compound, case, theory, remark, "infrared intensity per cell, sum of the two in-plane polarizations [km/mol]"
"SiO₂(101) (α-cristobalite, 4.9 single silanols/nm²)", "band of the O-C stretch of CH3 bonded to O (mixed with the Hf-O stretch of O bonded to C and Hf; the highest in wavenumber of 3 such; one mode per cell) at the reacting site before the step O-Hf(OMe)3* → O-HfH(OMe)2* + H2C=O (earlier: Hf(OMe)4 monomer binds at O-H and loses OMe as MeOH), in-plane cell area of 1.6 nm²", PBEsol, "not checked against measurements; rough, from few k-points", 160